Relaxed structures from a DFT study of the gas-phase protolysis WCl4F + HF → WCl3F2 + HCl

They can include metastable forms and fragments. Learned potentials proposed many of the starting structures.

The products' complex (4 Cl, 2 F, 1 H and 1 W atoms, doublet), relaxed in ωB97X-D3(BJ):
8
pbc="F F F"
W 0.026 -0.494 -0.25
Cl 0.178 -2.027 1.462
Cl -0.137 1.301 -1.729
Cl -0.043 1.399 1.65
Cl 0.077 -2.032 -1.867
F -1.781 -0.366 0.032
F 1.813 -0.128 -0.075
H -0.134 2.347 0.779

The reactants' complex (4 Cl, 2 F, 1 H and 1 W atoms, doublet), relaxed in ωB97X-D3(BJ):
8
pbc="F F F"
W 0.48 0.123 -0.148
Cl 0.483 2.05 -1.38
Cl 2.67 -0.189 -0.321
Cl 0.124 -1.714 1.273
Cl -0.279 -1.076 -1.892
F 0.283 1.152 1.357
F -1.868 0.204 0.267
H -1.893 -0.549 0.842
